{"formula": "amorphous InGaZnO4", "case": "In atom (neighbours O at 2.05, 2.15, 2.16, 2.26, 2.26 and 2.29 Å; nearest metal Ga at 3.04 Å; 4.52 Å from the defect) at an O vacancy (charge +1; the missing O was bonded to 1 In, 1 Ga and 1 Zn; nearest metals Ga at 1.8 Å, In at 2.1 Å, Zn at 2.7 Å, Zn at 3.0 Å and Ga at 3.4 Å)", "xc": "LAK on r²SCAN geometries", "remark": "not checked against measurements; a learned potential made the glass; the isotropic part lacks core polarization; this form is never the stable one in HSE06", "isotropic ¹¹⁵In HFCC [MHz]": 51.6, "¹¹⁵In A-tensor principal value (smallest by absolute value) [MHz]": 51.2, "¹¹⁵In HFCC (intermediate-magnitude principal component) [MHz]": 51.3, "principal ¹¹⁵In hyperfine coupling constant of greatest magnitude [MHz]": 52.4}